Q: What does r2SCAN+U give for Cr2Ti3GeO11 (space group P-1)?
A: The density is 4.78 g/cm³ and the energy above competing phases is 20 meV/atom.

Task: estimate the r2SCAN result for Ga2CuMn4 (space group I4/mmm).
Answer: density 7.11 g/cm³, energy above competing phases 62 meV/atom, cohesive energy 3.34 eV/atom and states at Fermi level 0.36 per eV per atom

Task: estimate the r2SCAN+rVV10 result for CdMg2As2 (space group Fdd2).
Answer: density 4.42 g/cm³ and cohesive energy 2.74 eV/atom

Task: estimate the r2SCAN result for TiRb2Cs2O4 (space group P-1).
Answer: density 4.21 g/cm³, energy above competing phases 9 meV/atom and cohesive energy 4.31 eV/atom

Task: estimate the r2SCAN result for Ni3BaP7 (space group R3m) (without spin polarization).
Answer: density 4.21 g/cm³, cohesive energy 3.92 eV/atom and states at Fermi level 0.425 per eV per atom

Task: estimate the r2SCAN+rVV10 result for Cu3K2S2F (space group R-3m).
Answer: density 3.41 g/cm³, energy above competing phases 128 meV/atom and cohesive energy 3.71 eV/atom

Task: estimate the r2SCAN result for Al3GaB4 (space group R-3m).
Answer: density 3.84 g/cm³, cohesive energy 4.78 eV/atom and states at Fermi level 0.17 per eV per atom

Q: What does r2SCAN give for Ge2AsSe (space group R-3m)?
A: The density is 6.06 g/cm³, the energy above competing phases is 202 meV/atom, the cohesive energy is 3.25 eV/atom and the states at Fermi level is 0.53 per eV per atom.

Task: estimate the r2SCAN+D4 result for ThPt2S4 (space group I4_1/a).
Answer: density 8.87 g/cm³ and energy above competing phases 65 meV/atom

Q: What does PBEsol give for Au5Si3 (space group Imm2)?
A: The density is 12.88 g/cm³, the energy above competing phases is 150 meV/atom and the states at Fermi level is 0.32 per eV per atom.

Q: What does r2SCAN give for VGe2 (space group P6222)?
A: The density is 7.52 g/cm³, the energy above competing phases is 95 meV/atom, the cohesive energy is 4.27 eV/atom and the states at Fermi level is 0.38 per eV per atom.

Task: estimate the r2SCAN result for La2NiSe2S2 (space group I4/mmm).
Answer: density 5.82 g/cm³, energy above competing phases 10 meV/atom and cohesive energy 5.21 eV/atom

Task: estimate the r2SCAN+rVV10 result for LuGeSe3 (space group P-31m).
Answer: density 6.10 g/cm³, energy above competing phases 18 meV/atom and cohesive energy 4.52 eV/atom

Q: What does r2SCAN give for AlB2-type ZrB2?
A: The density is 6.07 g/cm³, the energy above competing phases is -279 meV/atom, the cohesive energy is 7.09 eV/atom and the states at Fermi level is 0.09 per eV per atom.
In the lab, it shows a density of 6.09 g/cm³ (AlB2 type, X-ray density) and a cohesive energy of 7.11 eV per atom (hexagonal, atomization energy from thermochemical data at 298 K).

Q: What does r2SCAN give for NbTaO3F3 (space group R3m)?
A: The density is 5.04 g/cm³, the cohesive energy is 6.39 eV/atom and the states at Fermi level is 0.232 per eV per atom.

Q: What does r2SCAN+U+rVV10 give for CuLuO3 (space group P-1)?
A: The density is 8.12 g/cm³ and the energy above competing phases is 70 meV/atom.